Computed values

[PBEsol] VZn₃Cu₂ (P4/mmm, no. 123): mass density = 8.256 g/cm³, mean nearest-neighbour (NN) spacing = 2.577 Å, unit cell dimension a = 2.610 Å, length of lattice vector c = 11.05 Å, average distance from the Zn site to its 12 nearest neighbors = 2.608 Å
[r2SCAN] HfGaZn (Imma, no. 74): mass density = 10.68 g/cm³, mean nearest-neighbour (NN) spacing = 2.716 Å, unit cell dimension a = 5.110 Å, unit-cell parameter b = 5.228 Å, length of lattice vector c = 7.301 Å, average distance from the Zn site to its 6 nearest neighbors = 2.574 Å
[r2SCAN] Si4Se5SO2 (C2): mass density = 3.410 g/cm³, mean nearest-neighbour (NN) spacing = 1.945 Å, unit cell dimension a = 10.45 Å, unit-cell parameter b = 5.977 Å, length of lattice vector c = 10.00 Å, interaxial angle β in the conventional cell = 117.0 deg
[r2SCAN] ZrCo₂BSi (I4mm, no. 107): mass density = 7.040 g/cm³, mean nearest-neighbour (NN) spacing = 2.231 Å, unit cell dimension a = 3.603 Å, length of lattice vector c = 9.011 Å, average distance from the Zr site to its 16 nearest neighbors = 2.829 Å
[r2SCAN] CsSrIrH₆ (F4̄3m, no. 216): mass density = 5.072 g/cm³, mean nearest-neighbour (NN) spacing = 1.954 Å, unit cell dimension a = 8.186 Å, average distance from the Sr site to its 12 nearest neighbors = 2.917 Å
[r2SCAN] Au₈Mn₃Cu (C2/m, no. 12): mass density = 15.08 g/cm³, mean nearest-neighbour (NN) spacing = 2.722 Å, unit cell dimension a = 9.501 Å, unit-cell parameter b = 9.498 Å, length of lattice vector c = 4.992 Å, interaxial angle β in the conventional cell = 118.1 deg
[r2SCAN] Zn2HfSnO6 (P21/c): mass density = 7.810 g/cm³, mean nearest-neighbour (NN) spacing = 2.018 Å, unit cell dimension a = 5.306 Å, unit-cell parameter b = 5.364 Å, length of lattice vector c = 9.442 Å, interaxial angle β in the conventional cell = 124.0 deg
[r2SCAN] MgHg₃Te₄ (Amm2, no. 38): mass density = 6.728 g/cm³, mean nearest-neighbour (NN) spacing = 2.824 Å, unit cell dimension a = 4.643 Å, unit-cell parameter b = 9.255 Å, length of lattice vector c = 13.06 Å, average distance from the Mg site to its 4 nearest neighbors = 2.806 Å
[r2SCAN] Ta₃TiV₂Cu₂ (Pmm2, no. 25): mass density = 11.16 g/cm³, mean nearest-neighbour (NN) spacing = 2.537 Å, unit cell dimension a = 4.880 Å, unit-cell parameter b = 5.046 Å, length of lattice vector c = 4.951 Å, average distance from Ti to its 14 nearest neighbors = 2.885 Å
[PBEsol] RhIn2 (I4/mcm): mass density = 9.419 g/cm³, mean nearest-neighbour (NN) spacing = 2.748 Å, unit cell dimension a = 6.369 Å, length of lattice vector c = 5.781 Å, average distance from In to its 15 nearest neighbors = 3.236 Å
[r2SCAN] CdZnS₂ (P3m1, no. 156): mass density = 4.482 g/cm³, mean nearest-neighbour (NN) spacing = 2.388 Å, unit cell dimension a = 3.966 Å, length of lattice vector c = 6.580 Å, minimum Cd–neighbor distance d_min = 2.504 Å
[r2SCAN] Cu5Al3 (Cmmm): mass density = 6.644 g/cm³, mean nearest-neighbour (NN) spacing = 2.503 Å, unit cell dimension a = 5.987 Å, unit-cell parameter b = 8.156 Å, length of lattice vector c = 4.081 Å, avg. 1NN shell distance (Cu site) = 2.654 Å